Computed values

Within WC, cubic Mg₈Si₃Ge (Pm3̄m) (remark: doubtful: the gap is so narrow that the bands may be inverted) is found to have a hole mass (harmonic mean over directions) of 0.210 m_e. Within HSE06@PBE, caesium silver indium chloride double perovskite is found to have a computed band gap of 2.4 eV. Within MACE-MPA-0 (machine-learned potential), a rhombohedral Hg₂AsI(112̄0) slab (R3m) (thickness t = 8.9 Å) is found to have a surface energy of 0.0 J/m2. Within DFT (PBE), Al3GaO6 (R3) is found to have an energy of formation of -2.7 eV/atom. Within DFT (PBE), a neutral missing Y atom in rhombohedral GdYSb₂ (R3̄m) (28 atoms per supercell, pure elements as reference) is found to have a defect formation energy of 4.8 eV. CeLaTe6 (Amm2) was studied in DFT (r2SCAN), where its net moment equals 0.1 μB/atom. A neutral missing Se atom (site 3 of 3) in trigonal Hf₂Se₃Te (P3m1) (24-atom supercell) was studied in PBE+D3(BJ), where its mean outward shift of the defect site's first shell of neighbours equals 0.028 Å and its largest shift of a host atom equals 0.030 Å. Within DFT (PBEsol), W3Fe3Ge2 (Pmmm) is found to have a net moment of 0.7 μB/atom.